Computed values

Calculations on [TeO(C2H3O2)(OH)4]⁻(aq) (octahedral, singlet, ligand bound by 1 carboxyl O; ligand, in any protonation state: acetate) with B3LYP-D4/C-PCM with no outer waters yield a length of the bond between Te and the carboxyl O of the ligand of 2.148 Å, a bond distance between tellurium and the oxo oxygen of 1.855 Å, a shortest Te–O(hydroxo) bond distance of 1.960 Å and a maximum Te–O bond length to a hydroxide ligand of 2.001 Å.